Computed values

ordered MoTe₀.₅Se₁.₅ in P3m1 by r2SCAN+rVV10 → LTC in the direction of easiest heat flow at 300 K from the phonon Boltzmann equation at the r2SCAN level 38.33 W/(m K)
ordered CdTe₀.₈S₀.₂ in R3m by r2SCAN+rVV10 → LTC in the direction of easiest heat flow at 300 K from the phonon Boltzmann equation at the r2SCAN level 3.23 W/(m K)
Y₂BaSe₄ in Pnma by DFT-r2SCAN → LTC in the direction of easiest heat flow at 300 K from the phonon Boltzmann equation at the r2SCAN level 3.68 W/(m K)
TiCdLi₂O₄ in Pmn2₁, temperature: 300, grain: 20 by DFT-r2SCAN → LTC in the direction of easiest heat flow at 300 K from the phonon Boltzmann equation at the r2SCAN level 8.38 W/(m K), r2SCAN-BTE orientationally averaged lattice thermal conductivity at 300 K in the isotopically pure limit 6.02 W/(m K), proportion of heat-carrying phonon scattering due to four-phonon interactions in an r2SCAN BTE calculation at 300 K 8.1 %, phonon MFP at 50% of cumulative κ_L at 300 K from the Boltzmann transport equation with r2SCAN 49.7 nm, BTE-calculated LTC along the a axis at 300 K using r2SCAN 8.38 W/(m K), phonon thermal conductivity along b at 300 K from r²SCAN Boltzmann transport calculations 3.60 W/(m K)
Si2BP in I-42d by r2SCAN+rVV10 → LTC in the direction of easiest heat flow at 300 K from the phonon Boltzmann equation at the r2SCAN level 165.25 W/(m K)
monoclinic double perovskite NbScSr₂O₆, temperature: 300 by DFT-r2SCAN → LTC in the direction of easiest heat flow at 300 K from the phonon Boltzmann equation at the r2SCAN level 3.31 W/(m K), r2SCAN-BTE orientationally averaged lattice thermal conductivity at 300 K in the isotopically pure limit 3.19 W/(m K), proportion of heat-carrying phonon scattering due to four-phonon interactions in an r2SCAN BTE calculation at 300 K 12.0 %, phonon MFP at 50% of cumulative κ_L at 300 K from the Boltzmann transport equation with r2SCAN 13.7 nm, BTE-calculated LTC along the a axis at 300 K using r2SCAN 3.06 W/(m K), phonon thermal conductivity along b at 300 K from r²SCAN Boltzmann transport calculations 3.31 W/(m K)
Th3PN3 in R3m, temperature: 300 by DFT-r2SCAN → LTC in the direction of easiest heat flow at 300 K from the phonon Boltzmann equation at the r2SCAN level 10.24 W/(m K), r2SCAN-BTE orientationally averaged lattice thermal conductivity at 300 K in the isotopically pure limit 8.69 W/(m K), proportion of heat-carrying phonon scattering due to four-phonon interactions in an r2SCAN BTE calculation at 300 K 5.3 %, phonon MFP at 50% of cumulative κ_L at 300 K from the Boltzmann transport equation with r2SCAN 57.8 nm, BTE-calculated LTC along the a axis at 300 K using r2SCAN 10.24 W/(m K), phonon thermal conductivity along b at 300 K from r²SCAN Boltzmann transport calculations 10.24 W/(m K)
CaSiTeO6 in P312, temperature: 300 by DFT-r2SCAN → LTC in the direction of easiest heat flow at 300 K from the phonon Boltzmann equation at the r2SCAN level 17.72 W/(m K), r2SCAN-BTE orientationally averaged lattice thermal conductivity at 300 K in the isotopically pure limit 14.20 W/(m K), proportion of heat-carrying phonon scattering due to four-phonon interactions in an r2SCAN BTE calculation at 300 K 3.0 %, phonon MFP at 50% of cumulative κ_L at 300 K from the Boltzmann transport equation with r2SCAN 45.9 nm, BTE-calculated LTC along the a axis at 300 K using r2SCAN 17.72 W/(m K), phonon thermal conductivity along b at 300 K from r²SCAN Boltzmann transport calculations 17.72 W/(m K)
zinc-blende BePo in F4̄3m by DFT-r2SCAN → LTC in the direction of easiest heat flow at 300 K from the phonon Boltzmann equation at the r2SCAN level 48.73 W/(m K)
ZrSnO4 in Cmmm by DFT-r2SCAN → LTC in the direction of easiest heat flow at 300 K from the phonon Boltzmann equation at the r2SCAN level 39.16 W/(m K)
Cd₂Hg₂MgTe₅ in I4̄m2 by r2SCAN+rVV10 → LTC in the direction of easiest heat flow at 300 K from the phonon Boltzmann equation at the r2SCAN level 0.75 W/(m K)
chalcopyrite ZnGeAs₂ by DFT-r2SCAN → LTC in the direction of easiest heat flow at 300 K from the phonon Boltzmann equation at the r2SCAN level 20.07 W/(m K)
Zn₂SrO₃ in Cmc2₁, temperature: 300 by DFT-r2SCAN → LTC in the direction of easiest heat flow at 300 K from the phonon Boltzmann equation at the r2SCAN level 5.18 W/(m K), r2SCAN-BTE orientationally averaged lattice thermal conductivity at 300 K in the isotopically pure limit 4.42 W/(m K), proportion of heat-carrying phonon scattering due to four-phonon interactions in an r2SCAN BTE calculation at 300 K 8.2 %, phonon MFP at 50% of cumulative κ_L at 300 K from the Boltzmann transport equation with r2SCAN 13.4 nm, BTE-calculated LTC along the a axis at 300 K using r2SCAN 3.42 W/(m K), phonon thermal conductivity along b at 300 K from r²SCAN Boltzmann transport calculations 4.50 W/(m K)
CaCd2As2 in P-3m1 by DFT-r2SCAN → LTC in the direction of easiest heat flow at 300 K from the phonon Boltzmann equation at the r2SCAN level 2.54 W/(m K), r2SCAN isotope effect P = (κ_pure − κ_nat)/κ_nat on the lattice thermal conductivity at 300 K 0.57 %
In₃LaS₆ in P2₁/m by r2SCAN+rVV10 → LTC in the direction of easiest heat flow at 300 K from the phonon Boltzmann equation at the r2SCAN level 2.10 W/(m K)
ScAsS in Pnma, temperature: 300 by DFT-r2SCAN → LTC in the direction of easiest heat flow at 300 K from the phonon Boltzmann equation at the r2SCAN level 7.71 W/(m K), r2SCAN-BTE orientationally averaged lattice thermal conductivity at 300 K in the isotopically pure limit 4.61 W/(m K), proportion of heat-carrying phonon scattering due to four-phonon interactions in an r2SCAN BTE calculation at 300 K 5.7 %, phonon MFP at 50% of cumulative κ_L at 300 K from the Boltzmann transport equation with r2SCAN 11.0 nm, BTE-calculated LTC along the a axis at 300 K using r2SCAN 4.09 W/(m K), phonon thermal conductivity along b at 300 K from r²SCAN Boltzmann transport calculations 7.71 W/(m K)
Sr3Se2S in Cc by r2SCAN+rVV10 → LTC in the direction of easiest heat flow at 300 K from the phonon Boltzmann equation at the r2SCAN level 2.55 W/(m K)
orthorhombic SnZnN₂ in Pna2₁ by r2SCAN+rVV10 → LTC in the direction of easiest heat flow at 300 K from the phonon Boltzmann equation at the r2SCAN level 48.59 W/(m K)
ordered SrSe₀.₂₅S₀.₇₅ in C2/m by r2SCAN+rVV10 → LTC in the direction of easiest heat flow at 300 K from the phonon Boltzmann equation at the r2SCAN level 8.11 W/(m K)
ordered In₀.₁₂₅Ga₀.₈₇₅Sb in F4̄3m by r2SCAN+rVV10 → LTC in the direction of easiest heat flow at 300 K from the phonon Boltzmann equation at the r2SCAN level 21.10 W/(m K), relative increase in κ_ph at T = 300 K with all elements monoisotopic (r²SCAN including dispersion forces) 1.36 %
rock-salt MgS by r2SCAN+rVV10 → LTC in the direction of easiest heat flow at 300 K from the phonon Boltzmann equation at the r2SCAN level 19.13 W/(m K)
PbSeO₄ in P2₁/c by DFT-r2SCAN → LTC in the direction of easiest heat flow at 300 K from the phonon Boltzmann equation at the r2SCAN level 1.03 W/(m K)
Ti3Sn7O20 in Cmmm by DFT-r2SCAN → LTC in the direction of easiest heat flow at 300 K from the phonon Boltzmann equation at the r2SCAN level 18.67 W/(m K)
GaInZn₃O₆ in R3m by DFT-r2SCAN → LTC in the direction of easiest heat flow at 300 K from the phonon Boltzmann equation at the r2SCAN level 27.89 W/(m K)
Ga₁₀CdO₁₆ in R3m by DFT-r2SCAN → LTC in the direction of easiest heat flow at 300 K from the phonon Boltzmann equation at the r2SCAN level 8.32 W/(m K)
Pd₃Nb₂Se₈ in Pbam by DFT-r2SCAN → LTC in the direction of easiest heat flow at 300 K from the phonon Boltzmann equation at the r2SCAN level 20.68 W/(m K)
CaSc2O4 in Pnma, temperature: 300 by DFT-r2SCAN → LTC in the direction of easiest heat flow at 300 K from the phonon Boltzmann equation at the r2SCAN level 11.29 W/(m K), r2SCAN-BTE orientationally averaged lattice thermal conductivity at 300 K in the isotopically pure limit 7.01 W/(m K), proportion of heat-carrying phonon scattering due to four-phonon interactions in an r2SCAN BTE calculation at 300 K 9.2 %, phonon MFP at 50% of cumulative κ_L at 300 K from the Boltzmann transport equation with r2SCAN 19.2 nm, BTE-calculated LTC along the a axis at 300 K using r2SCAN 4.88 W/(m K), phonon thermal conductivity along b at 300 K from r²SCAN Boltzmann transport calculations 11.29 W/(m K)
Li2BeI4 in I-42m by r2SCAN+rVV10 → LTC in the direction of easiest heat flow at 300 K from the phonon Boltzmann equation at the r2SCAN level 1.33 W/(m K)
ZnMg₂Te₃ in Cc by DFT-r2SCAN → LTC in the direction of easiest heat flow at 300 K from the phonon Boltzmann equation at the r2SCAN level 11.39 W/(m K), ratio of polycrystalline to single-crystal lattice thermal conductivity for 50 nm grains at 300 K in r2SCAN 29.1 %
CdBi₂O₂Se₂ in P4₂/nmc by r2SCAN+rVV10 → LTC in the direction of easiest heat flow at 300 K from the phonon Boltzmann equation at the r2SCAN level 2.35 W/(m K)
Zn₂CdMgTe₄ in I4̄2m by r2SCAN+rVV10 → LTC in the direction of easiest heat flow at 300 K from the phonon Boltzmann equation at the r2SCAN level 6.53 W/(m K)
Y₂O₂Te in C2/c, temperature: 300 by DFT-r2SCAN → LTC in the direction of easiest heat flow at 300 K from the phonon Boltzmann equation at the r2SCAN level 6.78 W/(m K), r2SCAN-BTE orientationally averaged lattice thermal conductivity at 300 K in the isotopically pure limit 5.17 W/(m K), four-phonon contribution to the total scattering rate of heat-carrying phonons at 300 K (r2SCAN) 7.78 %, phonon MFP at 50% of cumulative κ_L at 300 K from the Boltzmann transport equation with r2SCAN 8.5 nm, BTE-calculated LTC along the a axis at 300 K using r2SCAN 2.77 W/(m K), phonon thermal conductivity along b at 300 K from r²SCAN Boltzmann transport calculations 6.78 W/(m K)